DFT results

When ScPt7 [Cmmm] is calculated with r²SCAN, the magnetic moment is 0.00 μB/atom.